Within LDA, a lead atom occupying a tantalum lattice site in orthorhombic TaNb$_2$C$_3$ (Immm, No. 71) (in-plane biaxial strain of +2%, (001) orientation (pseudocubic {110}), 1-in-5 substitution) is found to have a density of states within about 0.4 eV of the Fermi level of 0.309 states/eV per atom. orthorhombic ordered InTe$_{0.5}$S$_{0.5}$ (Pmn2$_1$, No. 31) was studied in PW91 (remark: doubtful: the k-points may have missed a band edge, or a crossing of bands), where its mean electron effective mass equals 0.22 electron masses. Within PET-MAD-S 1.6 (machine-learned potential), trigonal In$_3$P$_2$Sb (P3m1, No. 156) is found to have a lowest optical phonon at the zone centre (negative if imaginary) of 39.45 cm⁻¹. A film, in (10$\bar{1}$0) orientation, of Ag$_3$In (thickness ≈ 8 Å, Sb substituted for the outermost In) was studied in PBEsol (remark: doubtful), where its density of states within about 0.2 eV of the Fermi level equals 0.444 states/eV per atom. Within PBEsol, monoclinic HfZr$_2$TiO$_8$ (Pm, No. 6) is found to have a theoretical widest gap near the Fermi level of 3.381 eV and a theoretical gap between filled and empty levels of 3.381 eV. Within PET-MAD-S 1.6 (machine-learned potential), monoclinic Al$_4$BAs$_4$Sb (Cm, No. 8) is found to have a shear modulus (Hill average) of 45.10 GPa, a Young's modulus (Hill average) of 111.7 GPa, a Poisson's ratio (Hill average) of 0.238 and a Vickers hardness (empirical estimate) of 6.810 GPa. Within HSE06, an atomically thin sheet of orthorhombic ordered W$_{0.5}$Mo$_{0.5}$Te$_2$ (Pmma, No. 51) (3 monolayers) is found to have an electron affinity of 3.71 eV. Within LDA, a boron atom occupying a silicon lattice site in low cristobalite (SiO$_2$) (1-in-8 replacement) is found to have a substitution energy of 4.04 eV. Within r²SCAN, a neutral gold interstitial in rhombohedral AuInO$_2$ (R$\bar{3}$m, No. 166) (28-atom supercell) is found to have a largest shift of a host atom of 1.226 Å. Within LDA, a neutral zirconium interstitial in tetragonal ordered Hf$_{0.5}$Zr$_{0.5}$O$_2$ (P$\bar{4}$m2, No. 115) (-0.75% biaxial strain in the (001) plane, 24-atom supercell) is found to have a largest shift of a host atom of 0.242 Å. A neutral vacant selenium site in trigonal Cd$_3$S$_2$Se (P3m1, No. 156) (pure-element reservoirs, 24-atom supercell) was studied in PBE (remark: doubtful: it includes the strain energy of another functional's geometry), where its formation energy equals 2.17 eV. Within LDA, a sheet of SnGeSe2 (Pmc21) (1 layer) (remark: doubtful) is found to have an electron affinity of 3.82 eV. hexagonal MnPtGa (P6$_3$/mmc, No. 194) was studied in PBEsol, where its density of states within about 0.4 eV of the Fermi level equals 0.557 states/eV per atom, its spin polarisation near the Fermi level equals -29.46 % and its largest spin moment on one atom equals 3.282 μB. A neutral vacant bismuth site (5-fold site) in orthorhombic Bi$_2$SO$_5$ (Aem2, No. 39) (pure-element reservoirs, 32-atom supercell) was studied in MACE-MPA-0 (machine-learned potential) (remark: doubtful: it includes the strain energy of another functional's geometry), where its formation energy equals 5.31 eV. A (100) slab of orthorhombic PtPdGeSi (Pmn2$_1$, No. 31) (d$_{slab}$ = 3.6 Å) was studied in PBEsol, where its surface energy equals 1.21 J/m². Within PBEsol, a (11$\bar{2}$0) slab of trigonal NbSi$_3$C$_4$ (P3m1, No. 156) (d$_{slab}$ = 7.8 Å) is found to have a mean distance to the nearest neighbour of 1.863 Å, a distance between the film's outermost nuclei of 6.615 Å and a shortest distance between two atoms of 1.768 Å. A (10$\bar{1}$0) slab of trigonal Li$_3$YBi$_2$ (P$\bar{3}$m1, No. 164) (d$_{slab}$ = 12.1 Å) was studied in PBE, where its surface energy equals 0.79 J/m². PbSb2O6 (P-31m) was studied in PBEsol, where its bulk modulus equals 104 GPa. Within r2SCAN+D3(BJ), an atomically thin sheet of monoclinic AlSe (C2/m, No. 12) (5 monolayers) is found to have a cleavage energy of 0.24 J/m². An arsenic atom occupying a sulfur lattice site (7-fold site) in orthorhombic Cs$_2$S$_3$ (Cmc2$_1$, No. 36) (As doping level: 5.56%) was studied in PBE (remark: doubtful), where its theoretical widest gap near the Fermi level equals 0.634 eV. Within r²SCAN, a (001) slab of cubic MnSe$_2$ (Pa$\bar{3}$, No. 205) (d$_{slab}$ = 8.7 Å) (remark: not the ground state) is found to have a density of states within about 0.2 eV of the Fermi level of 0.486 states/eV per atom, a spin polarisation near the Fermi level of -3.31 % and a largest spin moment on one atom of 3.528 μB. Measurements on LiI (Fm-3m) find an electron affinity of 1.4 eV. A (110) slab of NaCl-type LiI (d$_{slab}$ = 8.5 Å) was studied in PBE, where its electron affinity equals 2.20 eV. A zirconium atom occupying an yttrium lattice site in y-Y$_2$Si$_2$O$_7$ (1-in-8 replacement) was studied in PBE0, where its theoretical widest gap near the Fermi level equals 4.859 eV, its theoretical gap between filled and empty levels equals 2.855 eV, its net spin moment of the cell equals 1 μB and its largest spin moment on one atom equals 0.441 μB. Within r²SCAN, hexagonal ordered Sr$_{0.75}$Ca$_{0.25}$ (P6$_3$/mmc, No. 194) is found to have a volume of 53.3 Å³ per atom. Within PBE, a (001) slab of monoclinic YNbO$_4$ (P2/c, No. 13) (d$_{slab}$ = 5.3 Å) is found to have an ionization potential of 7.25 eV. An atomically thin sheet of rhombohedral Pt$_3$SeS$_5$ (R3, No. 146) (thickness 1 layer) was studied in LDA (remark: doubtful), where its ionization potential equals 6.55 eV. The (001) surface of Ta2NbSi6 (C222) (13.2 Å film) was studied in PBE, where its mean distance to the nearest neighbour equals 2.594 Å, its distance between the film's outermost nuclei equals 11.20 Å and its shortest distance between two atoms equals 2.541 Å. W substituting for Mo in a sheet of MoS2 (1 in 12) was studied in HSE06@PBE, where its theoretical widest gap near the Fermi level equals 2.387 eV and its theoretical gap between filled and empty levels equals 2.387 eV. Within PBEsol+D3(BJ), a (101) slab of tetragonal Bi$_2$O$_2$Te (I4/mmm, No. 139) (d$_{slab}$ = 3.8 Å) (remark: doubtful: it includes the strain energy of another functional's geometry) is found to have a surface energy of 0.96 J/m². A (101) slab of tetragonal Ni$_2$TlS$_2$ (I4/mmm, No. 139) (d$_{slab}$ = 3.6 Å) was studied in LDA, where its density of states within about 0.2 eV of the Fermi level equals 0.632 states/eV per atom. A film, in (100) orientation, of SnP (thickness ≈ 12 Å, Al substituted for the outermost Sn) was studied in PBEsol, where its work function equals 4.70 eV. Within PBEsol, monoclinic ZnSiS$_3$ (Cc, No. 9) is found to have a shear modulus (Hill average) of 25.06 GPa, a Young's modulus (Hill average) of 60.95 GPa, a Poisson's ratio (Hill average) of 0.216, a longitudinal speed of sound in a polycrystal of 4.721 km/s and a transverse speed of sound in a polycrystal of 2.841 km/s.